First-principles data

At the r2SCAN+rVV10 level, pyrite-type MgSe₂ (100) shows an ionization potential of 5.7 eV.

According to DFT-PBEsol, Rh₂Pd₁₃ [P-1, #2] (remark: the magnetic order is undecided) has a largest atomic moment of 0.25 μB, a magnetisation of 0.08 T, a size of the spin polarisation at Fermi level of 1 % and a lead of parallel spins over the best other order of 1 meV per magnetic atom.

At the r2SCAN+rVV10 level, VTeSe [R3m, #160] shows a theoretical band gap of 0.0 eV.

At the DFT-HSE06 level, Cu₂GeO₃ [Cc, #9] shows a theoretical band gap of 1.7 eV.

According to DFT-r2SCAN, La₅Ir₂ [C2/c, #15] has a shear modulus of 13 GPa and a Young's modulus of 37 GPa.

At the r2SCAN+rVV10, against HSE06's band edges level, a Pt atom occupying an Ag lattice site in Ag₂HgGeTe₃S [Cm, #8] shows a defect's donor level, below the conduction-band bottom of 0.55 eV, a defect's acceptor level, above the valence-band top of 0.65 eV, a defect's deepest level, from the nearer band edge of 0.20 eV, a peak of the defect's emission of 0.40 eV and a defect's classical barrier to capture of 0.27 eV.

According to DFT-HSE06, NaNb3O8 [Pmmn] has a theoretical least direct gap of 4.39 eV, a density of 4.17 g/cm³ and an energy above competing phases of -4 meV/atom.

According to DFT-r2SCAN, CdIn₂Se₂S₂ [F-43m, #216] has a volume of 25 Å³ per atom.